Calculations on orthorhombic FeCoB in Ima2 with PET-OMat-S (machine-learned potential) (remark: without LO-TO splitting) yield a highest optical phonon frequency at Γ of 532 1/cm.

With PET-OMAD-S (machine-learned potential), we obtain for orthorhombic Ru2IrAg in Pmmm (remark: without LO-TO splitting) a highest optical phonon frequency at Γ of 222 1/cm.

With DFT (PBEsol), we obtain for Ga5PAs2Sb2 in R3m (remark: without LO-TO splitting) a highest optical phonon frequency at Γ of 342 1/cm.

With PET-OMat-S (machine-learned potential), we obtain for trigonal CuGaSSe in P3m1 (remark: without LO-TO splitting) a highest optical phonon frequency at Γ of 273 1/cm.

Calculations on In5N2As3 in R3m with DFT (PBEsol) (remark: without LO-TO splitting) yield a highest optical phonon frequency at Γ of 496 1/cm.

With PBE+D3(BJ), we obtain for monoclinic MoSeTe in Pm (remark: without LO-TO splitting) a highest optical phonon frequency at Γ of 318 1/cm.

Calculations on trigonal YSc2N3 in P-3m1 with PET-OMat-S (machine-learned potential) (remark: without LO-TO splitting) yield a highest optical phonon frequency at Γ of 606 1/cm.

With DFT-LDA, we obtain for Ge2SSe in P21/m (remark: without LO-TO splitting) a highest optical phonon frequency at Γ of 298 1/cm.

Calculations on trigonal SnGeSi4 in P3m1 with DFT (PBE) (remark: without LO-TO splitting) yield a highest optical phonon frequency at Γ of 472 1/cm.

With PET-MAD-S 1.6 (machine-learned potential), we obtain for BaCa2F6 in Immm (remark: without LO-TO splitting) a highest optical phonon frequency at Γ of 367 1/cm.

Calculations on monoclinic ZrPtS2Se2 in Pm with PBE+D3(BJ) (remark: without LO-TO splitting) yield a highest optical phonon frequency at Γ of 392 1/cm.

Calculations on rhombohedral Y2ScAlN4 in R3m with DFT (PBE) (remark: without LO-TO splitting) yield a highest optical phonon frequency at Γ of 624 1/cm.

Calculations on monoclinic Y2AlSnGe2 in C2/m with PET-MAD-S 1.6 (machine-learned potential) (remark: without LO-TO splitting) yield a highest optical phonon frequency at Γ of 256 1/cm.

Calculations on rhombohedral ScFeCl6 in R3 with DFT-LDA (remark: without LO-TO splitting) yield a highest optical phonon frequency at Γ of 342 1/cm.

With DFT (PBEsol), we obtain for trigonal NbVN2 in P3m1 (remark: without LO-TO splitting) a highest optical phonon frequency at Γ of 668 1/cm.

Calculations on monoclinic Ni3Sn3Bi in Cm with MACE-MPA-0 (machine-learned potential) (remark: without LO-TO splitting) yield a highest optical phonon frequency at Γ of 207 1/cm.

With DFT (PBEsol), we obtain for HfZrN2 in P-6m2 (remark: without LO-TO splitting) a highest optical phonon frequency at Γ of 656 1/cm.

With DFT (PBE), we obtain for orthorhombic AuCuSn2 in Pnnm (remark: without LO-TO splitting) a highest optical phonon frequency at Γ of 196 1/cm.

With PET-OMAD-S (machine-learned potential), we obtain for monoclinic TaNbGa6 in C2/m (remark: without LO-TO splitting) a highest optical phonon frequency at Γ of 229 1/cm.

Calculations on rhombohedral La2FeAlO6 in R-3 with DFT (PBE) (remark: not the ground state; without LO-TO splitting) yield a highest optical phonon frequency at Γ of 679 1/cm.

With PET-OMAD-S (machine-learned potential), we obtain for monoclinic Ca2Ge2Se3Te3 in Cm (remark: without LO-TO splitting) a highest optical phonon frequency at Γ of 209 1/cm.

With DFT (PBEsol), we obtain for monoclinic InCu3O2 in P2 (remark: without LO-TO splitting) a highest optical phonon frequency at Γ of 658 1/cm.

Calculations on trigonal LiSbTe2 in P-3m1 with DFT (PBE) (remark: without LO-TO splitting) yield a highest optical phonon frequency at Γ of 233 1/cm.

Calculations on In2GaAl2As5 in R3m with DFT (PBEsol) (remark: without LO-TO splitting) yield a highest optical phonon frequency at Γ of 363 1/cm.

Calculations on orthorhombic Ni2GeSi in Pmn21 with PET-OMat-S (machine-learned potential) (remark: without LO-TO splitting) yield a highest optical phonon frequency at Γ of 383 1/cm.

With DFT (PBEsol), we obtain for tetragonal NiAgCu2 in P4mm (remark: without LO-TO splitting) a highest optical phonon frequency at Γ of 259 1/cm.

Calculations on rhombohedral ZnSiCS in R3m with PBE+D3(BJ) (remark: without LO-TO splitting) yield a highest optical phonon frequency at Γ of 877 1/cm.

With DFT (PBEsol), we obtain for orthorhombic WRuO4 in Cmmm (remark: without LO-TO splitting) a highest optical phonon frequency at Γ of 772 1/cm.

Calculations on hexagonal TaNbN2 in P-6m2 with PET-OMat-S (machine-learned potential) (remark: without LO-TO splitting) yield a highest optical phonon frequency at Γ of 635 1/cm.

With PET-OMAD-S (machine-learned potential), we obtain for orthorhombic TaMoC2 in Imm2 (remark: without LO-TO splitting) a highest optical phonon frequency at Γ of 612 1/cm.

With PET-OMat-S (machine-learned potential), we obtain for orthorhombic CoPtNi in Imm2 (remark: without LO-TO splitting) a highest optical phonon frequency at Γ of 220 1/cm.

With EAM (force field), we obtain for orthorhombic Fe2CoNi in Pmmm (remark: without LO-TO splitting) a highest optical phonon frequency at Γ of 297 1/cm.